Calculations on V_Co[0] in Co₂MgO₄ (Fd3̄m, #227) (28-atom simulation cell) with PBE yield a M_tot per cell of 3 Bohr magnetons and a maximum atom-resolved spin moment of 0.393 Bohr magnetons.
Calculations on V_Sb[0] in Na₃SbO₃ (I4̄3m, #217) (28-atom simulation cell) with rSCAN yield a M_tot per cell of 3 Bohr magnetons and a maximum atom-resolved spin moment of 0.721 Bohr magnetons.